{"compound": "rhombohedral ditantalum carbide", "space_group": "No. 166", "system": "(10-11) slab", "method": "r2SCAN+D4", "workfunction [eV]": 4.25}